Simulation summary

## copper monoxide (CuO) in P4_2/mmc, no. 131, (101) face, 5.1 Å slab
DFT (PBE) results
work function: 5.57 eV
experiment: CuO (C2/c): work function = 5.34 eV (photoelectric threshold of semiconductor, surface possibly not fully clean)

## Ti3CuAl2 in P2/m, no. 10, (001) face, 6.8 Å slab
DFT (PBE) results
work function: 4.42 eV

## α-elemental iron, (110) face, 5.9 Å slab
DFT (PBE) results
work function: 4.64 eV
experiment: work function = 5.05 eV (bcc, single crystal, (110) face)

## MgZn2O3 in Immm, no. 71, (001) face, 4.5 Å slab
DFT (PBE) results
work function: 5.20 eV

## Bi2Sb2SeTe5, Ge substituting for Sb in a sheet, 1 in 4
DFT-LDA results
work function: 5.37 eV

## platinum digermanide (PtGe2) in Pnnm, no. 58, (010) face, 6.2 Å slab
DFT (PBE) results
work function: 4.68 eV

## tungsten dinitride (WN2) in P-6m2, no. 187, (11-20) face, 5.8 Å slab
HSEsol results
work function: 3.89 eV

## Ru2CoAl3 in Cmmm, no. 65, (100) face, 8.3 Å slab
DFT (r2SCAN) results
work function: 4.76 eV

## zirconium digermanide (ZrGe2) in Cmcm, no. 63, (001) face, 7.5 Å slab
DFT (PBE) results
work function: 3.94 eV

## Sc2InN3 in P-3m1, no. 164, (10-10) face, 5.6 Å slab
DFT (r2SCAN) results
work function: 2.82 eV

## molybdenum (Mo), (111) slab, thickness of about 13 Å, with substitution of the outermost Mo by Nb
PW91 results
work function: 3.54 eV

## Cu2Sb in P4/nmm, (100) surface, 4.0 Å film
vdW-DF2 results
work function: 4.85 eV